low quartz (SiO2), neutral oxygen vacancy, 27-atom cell / PBEsol / average outward displacement of the defect's nearest neighbors: -0.323 angstrom / greatest distance moved by any host atom: 0.680 angstrom